{"formula": "Ni1 V1 Zr1", "sg": "Amm2", "case": "v_Ni[0] (next to 2 Ni, 4 V and 6 Zr), 36-atom cell", "xc": "PBEsol", "electronic DOS in a window of about ±0.4 eV centered on the Fermi energy [states/eV per atom]": 1.229}
{"formula": "Ca3 Mg4 Sr1", "sg": "P4/mmm", "xc": "r2SCAN", "electronic DOS in a window of about ±0.4 eV centered on the Fermi energy [states/eV per atom]": 0.803}